Simulation summary

## cleavage of the SnHI–H bond in gas-phase SnH2I
PBE0-D3(BJ)//ωB97X-D3(BJ) results
remark: not checked against measurements
bond strength (BDE, 0 K): 1.60 eV

## non-crystalline Ga-Zn oxide of metal composition Ga:Zn = 2:1, Zn atom (bonded to 4 O; 2.40 Å from the defect) at interstitial H (charge -1; as H on metal; nearest metals Zn at 1.6 Å, Zn at 1.7 Å, Zn at 2.4 Å, Zn at 2.8 Å and Ga at 3.5 Å)
HSE06 on r2SCAN geometries results
remark: such values missed their lab check; a learned potential made the glass; usually not the lowest form at this charge; includes a lasting rearrangement of the glass
electric quadrupole interaction constant C_Q(⁶⁷Zn): 20.8 MHz

## 3.0×10²¹ cm⁻³ N-doped SiC (polytype 4H, P63mc, C-site dopant fraction 6.25%), periodic array of neutral dopants, site beside 4 Si (quasi-cubic), at the undoped r2SCAN lattice, site symmetry 3m
r2SCAN meta-GGA results
remark: not checked against measurements; another form is close in energy, and other methods may prefer it
average N nearest-neighbor distance: 1.921 Å
shortest distance from N to an atom in its first coordination shell: 1.899 Å
longest bond length around N: 1.928 Å
N off-center displacement: 0.00 Å
mean radius R1 of the replaced atom's first coordination shell in the dopant-free host: 1.887 Å
average linear lattice strain if the cell were allowed to relax: -0.176 %

## amorphous hydrogenated silicon carbonitride (a-SiCN:H) containing 39 at.% hydrogen (Si36N22C28H54 model), reaction Si-CH3 + HCl → Si-Cl + CH4 of one molecule with one Si-CH3 bond, at one 1.86 Å bond picked as typical, with the attacked Si bonded to 2 N and 2 C, and the leaving C to 3 H and 1 Si at angles of 110°, 110° and 113° to the bond
rev-vdW-DF2 on r2SCAN+rVV10 geometries results
remark: barely checked against measurements; the glass is a bond-switching model; probably about 0.2 eV too low, to judge by coupled cluster on molecules; the highest of 2 saddles; a higher saddle may lie on the way
TS energy (relative to the isolated molecule and bare glass): 1.15 eV
ETS − E(lowest state of the molecule beside the bond): 1.32 eV

## cubic Al2 Sc1 [Fd-3m], single Sc self-diffusion hop by the vacancy mechanism, 3.27 Å jump with fractional vector 0.25, 0.25, 0.25
GGA-PBEsol results
remark: not checked against measurements
forward hop barrier: 0.90 eV

## gaseous BH(NHMe)2, name: bis(methylamino)borane
ωB97X-D3(BJ) results
energy of zero-point vibrations: 3.372 eV

## bare, unpassivated (101) surface of the anatase polymorph of TiO2, N atom (in C2H6N; bonded to 2 C, and to Ti of the surface) of the adsorbed product of the step Hf(NMe2)4 → Hf(NMe2)3* + NMe2*, coverage 0.86 per nm²
PBEsol ΔSCF on r2SCAN+rVV10 geometries results
remark: not checked against measurements; the product may have lower forms
N 1s XPS chemical shift vs. N bonded to 2 C and one Hf in gaseous tetrakis(dimethylamido)hafnium: -0.10 eV

## Si(001)-(2×1) surface terminated with hydrogen except at the reaction site, band of the antisymmetric Si-H stretch of SiH2 bonded to Cl and Sn (one mode per cell) at the reacting site after the step SiH2Cl2(g) → SiH2Cl* + Cl* (at the two atoms of one dimer (bare Si and bare Sn)), 2.4 nm² cell
r2SCAN+rVV10 results
remark: the product may have lower forms
ν̃_harm: 2224 cm^-1
ν_anh (Morse estimate): 2146 cm^-1
ω_harm (D in place of H): 1608 cm^-1

## P42/nmc-phase HfO2 whose cation sites are 12.5% La and whose O sites are 3.12% vacant, the vacancies compensating the dopant, clamped to the polar phase's (111) plane at +2% biaxial strain, in its own lowest orientation, one quasi-random Hf28La4O62 cell
r2SCAN+rVV10 results
remark: this method missed its lab check; the tetragonal cell is distorted, and is tetragonal only on average
mean static k value at fixed strain: 25.8
static κ normal to the film at fixed strain, fourfold axis about 55° off the film normal: 24.3
lowest principal clamped static permittivity ε^S: 24.0
median principal value of the static relative permittivity tensor, constant strain: 24.7
largest eigenvalue of the static dielectric tensor at fixed strain: 28.6

## the first transition state in the aqueous cleavage of the Si-H bond of Si(SiH3)(PH2)(OH)-H (a cluster model of silicon with phosphorus) by F⁻, 3 further explicit waters, etchant at 1 mol/L, associative path; at this point: Si-F forms
B3LYP-D4/C-PCM results
r(Si–H_leaving): 1.486 Å
imag. freq. (abs. value): 90 cm^-1
forming Si–F bond distance: 2.257 Å
∠(incoming group···central atom–leaving group): 78 deg

## H⁻ + Sn(NH2)3⁺ ion-pair channel of gas-phase SnH(NH2)3 under electron impact
PBE0-D3(BJ)//ωB97X-D3(BJ) results
remark: not checked against measurements; a structure keeps a stray imaginary mode
thermodynamic threshold (T = 0 K): 8.84 eV

## single Bi atom on freestanding pristine monolayer 1H-NbS2
rev-vdW-DF2 results
remark: not checked against measurements
penetration barrier through the sheet from the landing site: 5.19 eV

## monoclinic ZrO2 [P21/c], F on O's site next to a vacancy of O, charge 0, spin 1/2, on the O site with 4 Zr at a mean 2.21 Å and the O site with 3 Zr at a mean 2.09 Å, about C1 symmetry, nucleus: Zr with 5 O at 2.11 to 2.23 Å and 1 F at 2.23 Å, with the most spin
HSE06 hybrid DFT results
∫(ρ↑ − ρ↓) dV over the atom's Voronoi cell: 0.412 electrons
atomic s spin population ρs (PAW sphere): 0.028 electrons
spin-up minus spin-down p occupation in the atom's PAW sphere: 0.001 electrons
atomic d spin population ρd (PAW sphere): 0.265 electrons
f-orbital spin population in the atom's PAW sphere: 0.001 electrons

## O-exchanged, initially bare TiN(100) (2.8 N nm⁻² replaced), removal of one surface atom as TiO2(g), 0.71 nm² cell
rev-vdW-DF2//r2SCAN+rVV10 results
remark: not checked against measurements; an upper bound
energy of removal at the most favourable site found, using surface ligands where any are needed: 10.12 eV

## single Au atom on free-standing monolayer 1H-MoS2 with a V_MoS3 vacancy complex (one Mo and three neighbouring S, cut from the upper face)
r2SCAN+rVV10 results
remark: not checked against measurements; leaving the opening costs more
through-plane migration barrier across the sheet from the deepest site: 0.69 eV

## zinc-blende GaAs, potassium replacing gallium, charge -2, K relaxed off the site
r2SCAN meta-GGA results
K displacement from the ideal lattice site: 0.87 Å

## SiClF2/t-MoSi2(112) (Si-terminated)
rev-vdW-DF2 results
remark: this method missed its lab check; some starts fell apart, so it may be short-lived
formation energy relative to HF(g), SiH4(g), HCl(g) and H2(g): -4.22 eV

## cubic N1 Zr1 [Fm-3m], solute Cu atoms, rich limits set by the pure elements or spontaneous vacancies, ignoring other compounds
RPBE on r2SCAN geometries results
remark: not checked against measurements
activation energy for interstitial diffusion at equilibrium under Zr-rich conditions, referenced to the most stable site: 5.40 eV
activation energy for interstitial diffusion at equilibrium under N-rich conditions, referenced to the most stable site: 6.41 eV

## tetragonal (P42/nmc) ZrO2 with Si on 6.25% of the cation sites and uncompensated vacancies on 3.12% of the O sites, stress-free, one quasi-random Zr30Si2O62 cell
r2SCAN+rVV10 results
V/N_cation: 33.13 Å³

## loss of the CF3C(O)CC(CF3)O ligand from adsorbed Ir(CF3C(O)CC(CF3)O)(CO)2, giving Ir(CO)2* + CF3C(O)CC(CF3)O*, on Ir(211)
harmonic transition-state theory on r2SCAN+rVV10//rev-vdW-DF2 results
remark: the same calculation in rev-vdW-DF2 missed its lab check on barriers
log10 of the forward rate constant in s⁻¹ at 200 °C: 10.4
log10 of the forward rate constant in s⁻¹ at 300 °C: 10.8
log10 of the forward rate constant in s⁻¹ at 400 °C: 11.1
log₁₀(k_−1/s⁻¹), reverse step, per site with θ = 1 for each reacting adsorbate, T = 300 °C: 2.8

## SiMe3(NEt2) adsorbed on bare α-MoO3(010), coverage 0.77 per nm², intact
RPBE-D3//r2SCAN+rVV10 results
remark: not checked against measurements; the gap nearly closes, so it's sensitive to the cell and method; at best metastable, as a reacted form is lower in r2SCAN+rVV10
adsorption energy, defined as E(adsorbate/surface) − E(surface) − E(free adsorbate): -0.91 eV

## Si-terminated IrSi(011) with one Ir atom 0.6 Å below the surface replaced by In, axes b < a < c, In relaxes off the site
RPBE on rescaled rev-vdW-DF2 geometries results
remark: the same calculation in rev-vdW-DF2 missed its lab check on pure metals
formation energy of substitutional In at the Ir site relative to InH3(g) − 3/2 H2(g) and Ir(s): -1.21 eV

## cubic diamond (C), boron interstitial
HSE06 hybrid DFT results
remark: a lower state may be missing; the guest may have taken a host atom's site; this method missed its lab check on levels
300 K emission peak width (FWHM) for capture of a CBM electron by the 0 charge state: 0.43 eV

## RuH2(PF3)2* dissociation into RuH2(PF3)* and PF3* on Ru(0001)
harmonic transition-state theory on optB88-vdW//rev-vdW-DF2 results
remark: the same calculation in rev-vdW-DF2 missed its lab check on barriers; an earlier saddle may be higher
log₁₀(k_−1/s⁻¹), reverse step, per site with θ = 1 for each reacting adsorbate, T = 300 °C: 8.5

## electron-impact fragmentation of AuCl(PH3) gas into the anion AuCl⁻ and the cation PH3⁺
PBE0-D3(BJ)//ωB97X-D3(BJ) results
remark: not checked against measurements
thermodynamic threshold (T = 0 K): 10.05 eV

## 3C-SiC [F-43m], tellurium replacing carbon, charge +1, 1 unpaired electron
HSE06 hybrid DFT results
Te–Si distance to the 4 nearest Si neighbors: 2.34 Å
k_stretch(Te–Si) for the 4 nearest Si atoms: 14.4 eV/Å²

## cubic Ag [Fm-3m], atomic chlorine adsorbed on the (111) surface, unreconstructed, with the B step (close-packed, with a triangular microfacet), on the vicinal (332) surface with terraces 13.2 Å wide, one Cl per 8.6 Å of step, with Cl at the step, in an fcc hollow, bonded to 2 Ag of the step's edge and 1 Ag of the terrace
r2SCAN+rVV10 on rescaled PBEsol geometries results
remark: not checked against measurements
E − E(most stable terrace site): -0.15 eV

## glassy InGaZnO4, O atom (bonded to 1 In, 2 Ga and 1 Zn at 1.86 to 2.22 Å), defect-free, quenched sample 3
LAK on r2SCAN geometries results
remark: such values missed their lab check; a learned potential made the glass
electric quadrupole coupling constant C_Q of the O-17 nucleus: 1.74 MHz

## metal-insulator-metal stack of amorphous HfO2 and amorphous SiO2 with TiN(001) electrodes (oxygen excess of 1.7 nm⁻²), O atom (bonded to 1 Al at 1.86 Å and 2 Hf at 2.07 to 2.09 Å; bonded to the added Al; 1.9 Å into the amorphous HfO2 from the electrode's outer plane) at Al on Ti's site (in the electrode's outer plane against the amorphous HfO2) in a stack
r2SCAN ΔSCF results
remark: atoms' shifts narrowly missed their lab check; one small model of the interface; the shift's zero is unsure by a few tenths of an eV
ΔEB(O 1s) relative to the mean EB 3 to 5.5 Å from the metal in amorphous HfO2 without the defect: -0.60 eV

## bixbyite In2O3 [Ia-3], titanium-oxygen pair (Ti_In–O_i), charge 0, spin 1/2, on the In site with 6 O at a mean 2.19 Å, about C1 symmetry, nucleus: O with 1 Ti at 2.10 Å, 3 In at 2.12 to 2.23 Å and 1 O at 2.40 Å, 2.4 Å from the atom with the most spin
PBEsol on HSE06 geometries results
remark: this charge is never the stable one
¹⁷O A_iso: -11.3 MHz
axial component of the ¹⁷O hyperfine tensor, (A∥ − A_iso)/2: -7.31 MHz
∫(ρ↑ − ρ↓) dV over the atom's Voronoi cell: 0.044 electrons

## Co atom inserted into amorphous HfO2, charge 0, mean over cells
PBEsol on r2SCAN geometries results
remark: not checked against measurements; a learned potential made the glass; an electronic state is unsure; a lower path may be missing
migration energy barrier to a distance of 10 Å, referenced to the lowest site: 1.84 eV

## bare W(110), surface W atom (bonded to 10 W, and to C and W of the adsorbate; 0.2 Å above the adsorbate-free surface's top heavy atom; one of 3 alike) beside reacted W(CO)6 (split into C5O5W (on W) and CO (on W)), coverage 0.88 per nm²
RPBE ΔSCF on r2SCAN+rVV10 geometries results
remark: its lab check passed, but had no case like this; other products may be lower
W 4f7/2 BE (vs. EF, one-point calibration to experiment): 31.32 eV
W 4f7/2 chemical shift referenced to the substrate's own W 4f7/2 line: -0.07 eV